Computed values

gas-phase insertion Al(CH3CH(CH3)O)(CH3)2 + GeH2 → Al(CH3CH(CH3)O)(GeH2CH3)(CH3) by ωB97X-D3(BJ) -> Al–C bond distance (reacting bond, first reactant) 1.95 Å, Mayer bond index for the Al-C bond that reacts in the first reactant 1.08, first reactant's Hirshfeld charge on aluminum 0.61 e
the reactant complex of the gas-phase ligand exchange NbCp(CO)4 + AlH3 → NbH(CO)4 + AlH2Cp, singlet by ωB97X-D3(BJ) -> Al-C internuclear distance for the bond formed in going from reactants to products 4.22 Å, MBO(Al–C) for the bond formed during the reaction 0.00
activated complex in the gas-phase protolytic reaction between Al(C2H5)I2 and HI that yields AlI3 and C2H6, singlet path by ωB97X-D3(BJ) -> Al···C separation in the bond undergoing cleavage 2.01 Å, Mayer bond order of the breaking Al–C bond 0.88, H···I separation in the bond undergoing cleavage 1.75 Å, Mayer bond order of the breaking H–I bond 0.66, forming Al–I bond length 2.76 Å, Mayer bond order (MBO) of the Al–I bond being formed 0.53
the gas-phase ligand exchange Al(CH3)2Cl + GeH4 → AlH(CH3)Cl + GeH3CH3 by ωB97X-D3(BJ) -> Al–C bond distance (reacting bond, first reactant) 1.94 Å, Mayer bond index for the Al-C bond that reacts in the first reactant 1.10, first reactant's Hirshfeld charge on aluminum 0.58 e, internuclear distance of the reacting Ge–H bond in the second reactant 1.53 Å, MBO(Ge–H) for the reacting bond in the second reactant 0.96, Hirshfeld charge of the germanium atom in the second reactant 0.24 e
reactant complex of the gas-phase ligand exchange SiH(CH3)2(N(CH3)2) + AlH3 → SiH2(CH3)(N(CH3)2) + AlH2(CH3), singlet by ωB97X-D3(BJ) -> Al-C internuclear distance for the bond formed in going from reactants to products 3.48 Å, MBO(Al–C) for the bond formed during the reaction 0.00
transition state of the gas-phase ligand exchange PtH(CH3)2Cp + AlH3 → PtH2(CH3)Cp + AlH2(CH3), singlet path, step 1 of 2 by ωB97X-D3(BJ) -> Al-C internuclear distance for the bond formed in going from reactants to products 2.39 Å, MBO(Al–C) for the bond formed during the reaction 0.31
gaseous AlMe2(NC4H8)⁻, doublet, anion of: dimethyl(pyrrolidino)aluminium by ωB97X-D3(BJ) (remark: the ion is at best metastable) -> center–ligand internuclear distance R(Al–C) 2.003 Å, internuclear separation R(Al–N) 1.853 Å, ∠C–Al–C 114 degrees, θ(C–Al–N) 109 degrees
transition state for the gas-phase silylation reaction Al(CH3)2Cl + Si2Cl6 → Al(SiCl3)(CH3)Cl + SiCl3CH3, singlet path by ωB97X-D3(BJ) -> Al···C separation in the bond undergoing cleavage 2.05 Å, Mayer bond order of the breaking Al–C bond 0.68, breaking Si-Si bond distance 2.34 Å, breaking-bond Si-Si bond order (Mayer) 0.89, forming Al–Si bond length 3.35 Å, Mayer bond order (MBO) of the Al–Si bond being formed 0.00
the gas-phase ligand exchange Ni(acac)2 + Al(CH3)3 → Ni(acac)(CH3) + Al(acac)(CH3)2, acac: acetylacetonate by ωB97X-D3(BJ) -> internuclear distance of the reacting Al–C bond in the second reactant 1.96 Å, MBO(Al–C) for the reacting bond in the second reactant 1.05, Hirshfeld charge of the aluminum atom in the second reactant 0.59 e